Calculated properties

WC predicts that Ca₂Al₃GaB₄O₁₄ in R3 (remark: doubtful: it includes the strain energy of another functional's geometry) has a CaAl₂B₂O₇–CaGa₂B₂O₇ mixing energy (R3̄c endmembers as reference) of -0.289 meV per atom.